Calculated properties

* Hf₂CuAl₅ (space group P4/mmm): r²SCAN intrinsic resistivity at 300 K 9.2 μΩ·cm